| crystal | space group | case | method | remark | distance between the Mo-S neighbours that the load stretches most (at 15.3% tensile strain) [Å] | distance between the Mo-S neighbours that the load stretches most (at 15.6% tensile strain) [Å] | distance between the Mo-S neighbours that the load stretches most (at 15.9% tensile strain) [Å] | distance between the Mo-S neighbours that the load stretches most (at 16.2% tensile strain) [Å] | distance between the Mo-S neighbours that the load stretches most (at 16.9% tensile strain) [Å] | distance between the Mo-S neighbours that the load stretches most (at 17.5% tensile strain) [Å] |
|---|---|---|---|---|---|---|---|---|---|---|
| MoS<sub>2</sub> | P6<sub>3</sub>/mmc, No. 194 | 2H polytype, [2-1-10] uniaxial tension, all other stress components zero | r2SCAN+rVV10 | the structure may change to another form before the highest stress | 2.493 | 2.495 | 2.496 | 2.499 | 2.501 | 2.503 |